Calculated properties

Rb3Li2HgF8 (P-3m1, no. 164) by r²SCAN → states at Fermi level with spin-orbit coupling 0.61 per eV per atom
YSc2In3Te6 (C2/m) by r2SCAN+rVV10 → states at Fermi level with spin-orbit coupling 0.10 per eV per atom
Ca4Ir8P7 (P21/m) by r²SCAN → states at Fermi level with spin-orbit coupling 0.39 per eV per atom, cohesive energy with spin-orbit coupling 5.36 eV/atom
BaAuIn6 (P4/mmm, no. 123) by r²SCAN → states at Fermi level with spin-orbit coupling 0.30 per eV per atom
BaPdScTe3 (P21/m, no. 11) by r2SCAN+rVV10 → states at Fermi level with spin-orbit coupling 0.31 per eV per atom
Rh2In2Sn (P4/mbm, no. 127) by r²SCAN → states at Fermi level with spin-orbit coupling 0.41 per eV per atom
Ni4PtGa (Imma, no. 74) by r²SCAN → states at Fermi level with spin-orbit coupling 0.90 per eV per atom
Cs5UO6 (C2/m) by r²SCAN → states at Fermi level with spin-orbit coupling 0.32 per eV per atom